| Crystal | Symmetry | Case | Theory | Remark | Result |
|---|---|---|---|---|---|
| Hf₂Te₃ | R-3, #148 | Niᵢ | r²SCAN+rVV10 | - | E_bind (single Ni interstitial) -0.08 eV; ΔV_rel(Ni_i) 7.3 Å³; net cell magnetic moment change ΔM for one added Ni atom 0.00 Bohr magnetons |
| S₃Sc₃Se | I4₁32, #214 | - | DFT (r2SCAN) | - | bulk modulus B0 69 GPa |
| AgF₈O₄₀Ti₈Tl₇W₈ | Cm, #8 | - | r²SCANh | - | calculated energy gap including spin-orbit interaction 3.83 eV; crystal density 6.43 g cm⁻³; decomposition energy ΔEd (compound minus competing phases) 28 meV per atom |
| Al₁₅Ba₂Ca₂ | R-3m, #166 | (10-14)-oriented surface | DFT (r2SCAN) | - | specific surface energy 0.65 J m-2 |
| HgO₄Zn₃ | Pmn2₁, #31 | In_{Hg} | a hydrogen-like model (on r²SCAN's band mass) | a hydrogen-like estimate | donor transition level below the conduction band minimum 0.01 eV; ionisation energy of the defect's deepest level with respect to the closer band edge 0.01 eV |
| B2 MnNi | - | Bᵢ | DFT (r2SCAN) | - | ΔV_rel(B_i) 6.8 Å³; net cell magnetic moment change ΔM for one added B atom -4.93 Bohr magnetons |
| OSbSc₃ | Pm-3m, #221 | - | hybrid DFT (HSE06) | - | calculated energy band gap 0.00 eV |
| O₇Sb₂Sr₂ weberite | - | La_{Sr} | a hydrogen-like model (on r²SCAN+rVV10's band mass) | a hydrogen-like estimate | dopant donor ionisation energy from the conduction-band edge calculated with HSE06 0.03 eV; min(ET − EV, EC − ET) for the deepest defect level in HSE06 0.03 eV |